Computed values

Within r2SCAN meta-GGA, Ba3Mg7Sn4 (#12) is found to have an average Bader charge of Ba of 1.14 e, an average Bader charge of Mg of 1.02 e and an average Bader charge of Sn of -2.63 e.